Relaxed structures from a DFT study of a free-standing 1.47 nm diameter [100] nanowire of OsAl (Pm-3m); 38 atoms per repeat

They can include metastable forms, forms that only their symmetry keeps from distorting, and reference structures, such as a clean host or a free molecule. Many lattices were held, and may come from another functional.

A wire (19 Al and 19 Os atoms), relaxed in PBEsol:
38
Lattice="2.9976 0 0 0 25.2 0 0 -12.6 21.8238" pbc="T F F"
Al 0 5.435 4.318
Al 0 8.71 4.431
Os 1.499 7.029 5.574
Os 1.499 4.039 5.729
Os 1.499 10.126 5.852
Al 0 2.495 7.106
Al 0 5.557 7.178
Al 0 8.462 7.157
Al 0 11.66 7.268
Os 1.499 9.955 8.638
Os 1.499 1.117 8.651
Os 1.499 4.05 8.661
Os 1.499 7.03 8.675
Os 1.499 12.956 9.008
Al 0 -0.294 10.047
Al 0 5.525 10.137
Al 0 2.566 10.169
Al 0 8.503 10.166
Al 0 11.285 10.155
Os 1.499 12.874 11.442
Os 1.499 0.962 11.64
Os 1.499 4.063 11.642
Os 1.499 7.036 11.648
Os 1.499 9.977 11.673
Al 0 2.545 13.074
Al 0 5.553 13.115
Al 0 8.522 13.134
Al 0 11.532 13.166
Al 0 -0.181 13.321
Os 1.499 4.026 14.567
Os 1.499 7.061 14.589
Os 1.499 10.004 14.615
Os 1.499 1.239 14.738
Al 0 5.543 15.897
Al 0 8.555 16.144
Al 0 2.655 16.272
Os 1.499 6.831 17.485
Os 1.499 4.396 17.567

A wire (19 Al and 19 Os atoms), relaxed in r2SCAN:
38
Lattice="2.9976 0 0 0 25.2 0 0 -12.6 21.8238" pbc="T F F"
Al 0 5.438 4.344
Al 0 8.717 4.431
Os 1.499 7.042 5.568
Os 1.499 4.007 5.702
Os 1.499 10.146 5.823
Al 0 2.529 7.141
Al 0 5.542 7.156
Al 0 8.482 7.153
Al 0 11.63 7.299
Os 1.499 1.09 8.619
Os 1.499 4.056 8.668
Os 1.499 7.022 8.654
Os 1.499 9.956 8.651
Os 1.499 12.979 9.012
Al 0 -0.266 10.05
Al 0 5.533 10.144
Al 0 2.545 10.155
Al 0 8.488 10.155
Al 0 11.296 10.167
Os 1.499 12.91 11.438
Os 1.499 4.042 11.634
Os 1.499 0.957 11.654
Os 1.499 7.04 11.653
Os 1.499 9.964 11.667
Al 0 2.542 13.094
Al 0 5.542 13.101
Al 0 8.533 13.146
Al 0 11.511 13.129
Al 0 -0.18 13.329
Os 1.499 4.038 14.569
Os 1.499 7.055 14.576
Os 1.499 10.019 14.631
Os 1.499 1.211 14.758
Al 0 5.555 15.908
Al 0 8.517 16.123
Al 0 2.686 16.242
Os 1.499 6.826 17.521
Os 1.499 4.399 17.59

A wire (19 Al and 19 Os atoms, net moment 2.1 μB), relaxed in r2SCAN:
38
Lattice="2.9976 0 0 0 25.2 0 0 -12.6 21.8238" pbc="T F F"
Al 0 5.439 4.343
Al 0 8.718 4.432
Os 1.499 7.041 5.567
Os 1.499 4.008 5.702
Os 1.499 10.146 5.823
Al 0 2.53 7.142
Al 0 5.543 7.155
Al 0 8.48 7.152
Al 0 11.626 7.295
Os 1.499 1.091 8.62
Os 1.499 9.956 8.646
Os 1.499 4.056 8.668
Os 1.499 7.019 8.655
Os 1.499 12.989 9.021
Al 0 -0.267 10.051
Al 0 5.533 10.145
Al 0 2.544 10.156
Al 0 8.49 10.154
Al 0 11.289 10.167
Os 1.499 12.92 11.43
Os 1.499 4.044 11.632
Os 1.499 7.037 11.65
Os 1.499 0.956 11.653
Os 1.499 9.964 11.67
Al 0 2.541 13.091
Al 0 5.542 13.103
Al 0 8.534 13.146
Al 0 11.504 13.134
Al 0 -0.179 13.33
Os 1.499 4.034 14.569
Os 1.499 7.057 14.576
Os 1.499 10.02 14.631
Os 1.499 1.211 14.758
Al 0 5.555 15.901
Al 0 8.523 16.116
Al 0 2.682 16.238
Os 1.499 6.818 17.531
Os 1.499 4.409 17.6
